{"formula": "baddeleyite-type hafnia", "case": "substitutional Ca impurity at the Hf site complexed with a substitutional F impurity at the O site, charge 0, spin 1/2, on the O site with 3 Hf at a mean 2.08 Å, about C1 symmetry, nucleus: Hf with 7 O at 2.04 to 2.26 Å, 4.01 Å from the atom with the most spin", "xc": "PBEsol on HSE06 geometries", "remark": "this charge is never the stable one; the isotropic part lacks core polarization", "isotropic hyperfine coupling constant of ¹⁷⁷Hf [MHz]": 3.50, "¹⁷⁷Hf anisotropic hyperfine parameter b (A∥ = a + 2b) [MHz]": 4.13}